- In_4 on clean InP(110), lowest-energy structure found, unreacted with the surface: r²SCAN+rVV10 (remark: this method missed its lab check; the flat form isn't level) energy gain per atom on clustering of isolated adatoms (positive if clustering is favorable) 0.30 eV, energy required to detach a single atom from the cluster onto the bare surface as an isolated adatom 0.44 eV, E_b/n relative to isolated gas-phase atoms (positive = bound) 2.42 eV, fragmentation energy into adsorbed clusters of 2 and 2 atoms 0.75 eV